DFT results

monoclinic Ge5STe4 (Cm, no. 8), biaxially strained by -1.2% in the (001) plane | PBEsol | elastic strain energy 1.982 meV per atom | average in-plane stress (tensile positive) -0.984 GPa
tetragonal Ba3O9TiZr2 (P4/mmm, no. 123), ε_[110] = +1%, uniaxial | r²SCAN | elastic strain energy 0.972 meV per atom | uniaxial normal stress (compression negative) 2.536 GPa
rhombohedral Ca2GeHg3 (R-3m, no. 166), ε = +3% along [11-20], all other strain components zero | PET-OMat-S (machine-learned potential) | elastic strain energy 4.450 meV per atom | uniaxial normal stress (compression negative) 1.726 GPa
hexagonal CFKO3Sr (P-6m2, no. 187), +3% (11-20) biaxial strain, out-of-plane dimension fixed | PET-MAD-S 1.6 (machine-learned potential) | elastic strain energy 9.781 meV per atom | average in-plane stress (tensile positive) 3.006 GPa
Ta2NbN3 (R32), +1.6% biaxial strain in the (10-10) plane | r²SCAN | elastic strain energy 13.30 meV per atom | average in-plane stress (tensile positive) 12.05 GPa
rhombohedral MgO2Zn (R-3m, no. 166), ε_[0001] = -0.75%, uniaxial | r²SCAN | elastic strain energy 0.530 meV per atom | uniaxial normal stress (compression negative) -2.304 GPa
tetragonal Ca2O6ScV (I4/m, no. 87), biaxially strained by -1% in the (001) plane | r2SCAN+rVV10 | elastic strain energy 2.204 meV per atom | average in-plane stress (tensile positive) -3.169 GPa
rhombohedral C5CrTa4 (R-3m, no. 166), biaxially strained by -0.5% in the (10-10) plane | PET-OMat-S (machine-learned potential) | elastic strain energy 0.874 meV per atom | average in-plane stress (tensile positive) -2.641 GPa
monoclinic ZnSnO3 (zinc metastannate) (C2/m, no. 12), [100], [010] shear strain component = +0.75% | MACE-MPA-0 (machine-learned potential) | elastic strain energy 0.145 meV per atom | shear stress component 0.486 GPa
Heusler InMgNi2, biaxially strained by +0.75% in the (001) plane | r²SCAN (remark: doubtful: it includes the strain energy of another functional's geometry) | elastic strain energy 1.321 meV per atom
monoclinic Ba4InNbO8 (C2/m, no. 12), +3% (100) biaxial strain, out-of-plane dimension fixed | PBE | elastic strain energy 18.11 meV per atom | average in-plane stress (tensile positive) 5.526 GPa
cubic double perovskite barium magnesium tungstate, biaxially strained by +0.8% in the (001) plane | CHGNet 0.3.0 (machine-learned potential) | elastic strain energy 0.729 meV per atom | average in-plane stress (tensile positive) 1.055 GPa
hexagonal LiRh (P-6m2, no. 187), biaxially strained by -3% in the (0001) plane | SevenNet-l3i5 (machine-learned potential) | elastic strain energy 33.91 meV per atom | average in-plane stress (tensile positive) -14.76 GPa
orthorhombic Ba4O10Ti3 (Cmce, no. 64), ε = +2.4% along [010], all other strain components zero | PBEsol | elastic strain energy 4.952 meV per atom | uniaxial normal stress (compression negative) 5.037 GPa
HfZrO4 (P-4m2), +2.4% biaxial strain in the (001) plane, other dimensions held | PET-OMat-S (machine-learned potential) | elastic strain energy 22.33 meV per atom | average in-plane stress (tensile positive) 12.33 GPa
monoclinic SiO2 (silica) (C2, no. 5), [100], [010] shear strain component = +1.2% | SevenNet-0 (machine-learned potential) | elastic strain energy 0.116 meV per atom | shear stress component 0.179 GPa